Simulation summary

ωB97M-V//ωB97X-D3(BJ) gives bond cleavage in isolated SiF(OH)⁻ giving SiF⁻ + OH (remark: not checked against measurements; more diffuse functions might bind the anion more; the ion is at best metastable) a dissociation energy D_0 of 4.66 eV. ωB97M-V//ωB97X-D3(BJ) predicts that the gas-phase dissociation MoCpH(CO)2⁻ → MoCp(CO)2⁻ + H (remark: not checked against measurements) has a dissociation energy D_0 of 3.04 eV. ωB97M-V//ωB97X-D3(BJ) predicts that the gas-phase dissociation ZnEt(NEt2)⁺ → ZnEt⁺ + NEt2 (remark: not checked against measurements) has a dissociation energy D_0 of 2.86 eV. ωB97M-V//ωB97X-D3(BJ) gives the gas-phase reaction ClOF⁻ → ClO + F⁻ (remark: not checked against measurements) a dissociation energy D_0 of 1.18 eV. ωB97M-V//ωB97X-D3(BJ) gives the SeOBr2 + O⁺ dissociation channel of isolated SeO2Br2⁺ (remark: not checked against measurements; the ion is at best metastable) a dissociation energy D_0 of 4.98 eV. ωB97M-V//ωB97X-D3(BJ) predicts that the gas-phase dissociation ZrCl3(dmp)⁻ → ZrCl3 + dmp⁻ (dmp: 3-dimethylaminopropyl) (remark: not checked against measurements) has a dissociation energy D_0 of 4.65 eV. ωB97M-V//ωB97X-D3(BJ) gives the gas-phase dissociation AlMe2Ph⁺ → AlMePh⁺ + CH3 (remark: not checked against measurements) a dissociation energy D_0 of 1.01 eV. ωB97M-V//ωB97X-D3(BJ) gives the gas-phase dissociation HfEt(NMe2)⁺ (rearranged) → Hf(NMe2) + C2H5⁺ (remark: not checked against measurements) a dissociation energy D_0 of 4.85 eV. ωB97M-V//ωB97X-D3(BJ) predicts that the gas-phase dissociation NF2Cl⁻ (in loosely held pieces) → NF2 + Cl⁻ (remark: not checked against measurements) has a dissociation energy D_0 of 0.18 eV. ωB97M-V//ωB97X-D3(BJ) predicts that the gas-phase dissociation HfCl(OMe)2⁺ → Hf(OMe)2⁺ + Cl (remark: not checked against measurements) has a dissociation energy D_0 of 4.84 eV. ωB97M-V//ωB97X-D3(BJ) gives the reaction SiO2⁺(g) → SiO⁺(g) + O(g) (remark: not checked against measurements) a dissociation energy D_0 of 3.17 eV. ωB97M-V//ωB97X-D3(BJ) predicts that the gas-phase dissociation Hf(OMe)4(PH3)⁺ (rearranged) → Hf(OMe)3(PH3) + OCH3⁺ (rearranged) (remark: not checked against measurements) has a dissociation energy D_0 of 4.59 eV. ωB97M-V//ωB97X-D3(BJ) gives the gas-phase unimolecular decomposition of the Y(SiH3)Cl2 cation to the YCl2 cation and neutral SiH3 (remark: not checked against measurements) a dissociation energy D_0 of 0.80 eV. ωB97M-V//ωB97X-D3(BJ) gives the gas-phase dissociation AlMe2(OMe)⁻ → AlMe(OMe) + CH3⁻ (remark: not checked against measurements; the ion is at best metastable) a dissociation energy D_0 of 3.36 eV. ωB97M-V//ωB97X-D3(BJ) predicts that the gas-phase dissociation InCl3(NCMe)⁺ → InCl2(NCMe) + Cl⁺ (NCMe: acetonitrile) (remark: not checked against measurements) has a dissociation energy D_0 of 7.16 eV. ωB97M-V//ωB97X-D3(BJ) predicts that the gas-phase dissociation TaOCl⁻ → TaO + Cl⁻ (remark: not checked against measurements) has a dissociation energy D_0 of 2.61 eV. ωB97M-V//ωB97X-D3(BJ) gives the gas-phase reaction AsI2⁻ → AsI + I⁻ (remark: not checked against measurements; a ground state's spin is unsure) a dissociation energy D_0 of 1.07 eV. ωB97M-V//ωB97X-D3(BJ) predicts that the gas-phase dissociation FeI(CO)3⁺ → FeI(CO)2⁺ + CO (remark: not checked against measurements; far from the other functionals; a ground state's spin is unsure) has a dissociation energy D_0 of 0.80 eV. ωB97M-V//ωB97X-D3(BJ) predicts that the unimolecular decomposition Si2HCl5⁻ → Cl + SiHCl2SiCl2⁻ in vacuum (parent molecule: pentachlorodisilane) (remark: not checked against measurements) has a dissociation energy D_0 of 2.61 eV. ωB97M-V//ωB97X-D3(BJ) gives the gas-phase dissociation RuCp(SiH3)(CO)⁺ → RuCp(CO)⁺ + SiH3 (remark: not checked against measurements) a dissociation energy D_0 of 2.67 eV. ωB97M-V//ωB97X-D3(BJ) predicts that the gas-phase dissociation ZrCl3(NMe2)⁺ → ZrCl2(NMe2)⁺ + Cl (remark: not checked against measurements; a structure keeps a stray imaginary mode) has a dissociation energy D_0 of 3.27 eV. ωB97M-V//ωB97X-D3(BJ) gives the gas-phase dissociation Mo(CO)2(CNMe)⁻ → Mo(CO)2 + CNMe⁻ (as loosely held pieces) (CNMe: methyl isocyanide) (remark: not checked against measurements; a ground state's spin is unsure) a dissociation energy D_0 of 3.31 eV. ωB97M-V//ωB97X-D3(BJ) gives the gas-phase dissociation AlPhCl2⁺ → AlPhCl + Cl⁺ (remark: not checked against measurements) a dissociation energy D_0 of 9.07 eV. ωB97M-V//ωB97X-D3(BJ) gives the gas-phase dissociation GaH(NEtMe)⁻ → GaH⁻ + NEtMe (remark: not checked against measurements) a dissociation energy D_0 of 2.82 eV. ωB97M-V//ωB97X-D3(BJ) predicts that the gas-phase dissociation ZnMe(NiPr2)⁺ → ZnMe + NiPr2⁺ (rearranged) (remark: not checked against measurements) has a dissociation energy D_0 of 1.16 eV. ωB97M-V//ωB97X-D3(BJ) predicts that the gas-phase dissociation VO2Cl⁻ → VOCl + O⁻ (remark: not checked against measurements; unsure, as CCSD(T) disagrees) has a dissociation energy D_0 of 6.66 eV. ωB97M-V//ωB97X-D3(BJ) predicts that the gas-phase dissociation Ca(O2CH)2⁻ → Ca(O2CH)⁻ + O2CH (remark: not checked against measurements) has a dissociation energy D_0 of 5.19 eV. ωB97M-V//ωB97X-D3(BJ) gives the unimolecular decomposition RhF(CO)2⁻ → F + Rh(CO)2⁻ in vacuum (remark: not checked against measurements) a dissociation energy D_0 of 4.44 eV. ωB97M-V//ωB97X-D3(BJ) predicts that rearranged NiHF⁺ → NiH + F⁺ (gas phase) (remark: not checked against measurements) has a dissociation energy D_0 of 13.78 eV. ωB97M-V//ωB97X-D3(BJ) gives the gas-phase dissociation GaMe2(OEt)⁻ → GaMe2⁻ + OEt (remark: not checked against measurements; a structure keeps a stray imaginary mode; the ion is at best metastable) a dissociation energy D_0 of 3.02 eV. ωB97M-V//ωB97X-D3(BJ) gives the gas-phase dissociation PH2Me⁺ → PHMe + H⁺ (remark: not checked against measurements) a dissociation energy D_0 of 7.94 eV. ωB97M-V//ωB97X-D3(BJ) gives the reaction OsCl⁺(g) → Os⁺(g) + Cl(g) (remark: not checked against measurements; includes a large, rough spin-orbit shift) a dissociation energy D_0 of 3.45 eV.